Simulation summary

Formula	Symmetry	Method	Remark	Result
NaLaCo4P4	No. 123	r²SCAN	the magnetic order is undecided	magnetization M 0.2 Bohr magnetons per atom
KLaHf2O6	R32	r²SCAN	-	volume per atom 14 Å³/atom
LiMnF5	I-4	r2SCAN+U	-	calculated minimum direct energy gap 2.28 eV
dilithium cuprate (Li2CuO2)	No. 71	r²SCAN	-	O Bader charge -1.40 e